DFT results

MnFe (P4/nmm)
functional: DFT-LDA
N(E) within ~0.2 eV of EF: 1.450 states/eV per atom
Fermi-surface average of vF: 1.928 10⁵ m/s
spin polarization P close to the Fermi level: 41.97 %
maximum site-projected spin moment: 2.050 μB

LaNi₂ZnSi (I4mm)
functional: RPBE
N(E) within ~0.2 eV of EF: 0.885 states/eV per atom

WAsBr (P6̄m2)
functional: vdW-DF
N(E) within ~0.2 eV of EF: 0.742 states/eV per atom

fcc Ir (Fm-3m)
functional: DFT-LDA
N(E) within ~0.2 eV of EF: 0.881 states/eV per atom
Fermi-surface average of vF: 8.148 10⁵ m/s

IrPdGeSi (Pm), +2.4% biaxial strain in the (100) plane, other dimensions held
functional: revPBE
N(E) within ~0.2 eV of EF: 0.170 states/eV per atom

In₂Ga₂SeTe₃ (Pmm2), at 4.5 GPa
functional: SCAN
N(E) within ~0.2 eV of EF: 0.365 states/eV per atom

BaSnNb₂O₆ (P4/mmm), same cell size and shape as PbSnNb₂O₆
functional: vdW-DF-C09
N(E) within ~0.2 eV of EF: 0.298 states/eV per atom

Ba₂TiRuO₆ (P4/mmm)
functional: DFT (PBE)
N(E) within ~0.2 eV of EF: 0.377 states/eV per atom
spin polarization P close to the Fermi level: 17.85 %
maximum site-projected spin moment: 0.456 μB